Simulation summary

| formula | space group | system | method | remark | m_e* [m0] | observed |
|---|---|---|---|---|---|---|
| BiBaLi | P63/mmc, no. 194 | - | PBEsol | - | 0.31 | - |
| LiNCO | R3m, no. 160 | - | PBE | - | 0.70 | - |
| zinc-blende Si0.5Ge0.5 | F-43m, no. 216 | - | r2SCAN | - | 0.26 | - |
| zinc-blende BP | F-43m | at 6 GPa | PBE | - | 0.31 | BP (zincblende, F-43m) at ambient pressure: electron mass = 0.67 m_e (300 K) |
| TiSi3C4 | P-4m2, no. 115 | (001) in-plane biaxial strain of -2% | PBE | doubtful | 0.76 | - |
| sodium nitrite | Imm2, no. 44 | (010) in-plane biaxial strain of +0.5% | r2SCAN | - | 2.66 | - |
| GaYScN3 | P3m1, no. 156 | - | SCAN | - | 0.38 | - |
| B2NP | P-4m2, no. 115 | - | r2SCAN | - | 0.32 | - |
| zinc monoselenide | - | (001) in-plane biaxial strain of +0.75% | AM05 | - | 0.10 | unstrained ZnSe (F-43m): electron mass = 0.16 m_e (298 K, density-of-states) |
| half-Heusler TiNiGe | F-43m | - | PBEsol | - | 0.88 | - |
| hexagonal cadmium(II) telluride | - | - | r2SCAN | - | 0.10 | CdTe (phase not stated): electron mass = 0.096 m_e (at Γ) |
| beta-sodium azide | - | at a pressure of 5 GPa | r2SCAN | - | 1.34 | - |